r²SCAN+rVV10 gives C11H21NO4 (P21) an elastic stiffness constant C44 of 13.0 GPa, an elastic stiffness constant C55 of 5.9 GPa, an elastic stiffness constant C66 of 8.7 GPa, an elastic stiffness constant C15 of -1.4 GPa, an elastic stiffness constant C25 of -1.1 GPa and an elastic stiffness constant C35 of 0.3 GPa.
r2SCAN predicts that La4W3N10 (lanthanum tungsten nitride) (I4/mmm) has a bare intraband plasma frequency ħω_p of 1.57 eV, a minimum unscreened plasma energy over polarizations of 0.46 eV, an energy of the lowest plasmon mode of 13.08 eV, a solar-weighted absorptance of an optically thick sample of 62 %, a T_vis of a 10 nm film of 40 % and a spectral width of the hyperbolic regime of 0.00 eV.
r2SCAN gives eta-carbide-type Zr4Pt2O a lightness (L*) of 73, a CIE a* of 4, a CIELAB b* of -1 and a chroma in the CIE L*a*b* colour space of 4.
r2SCAN gives the Cu-Ga-Al compound Cu7GaAl4 (P-1) an elastic stiffness constant C45 of -0.6 GPa, an elastic stiffness constant C46 of 14.7 GPa and an elastic stiffness constant C56 of -2.1 GPa.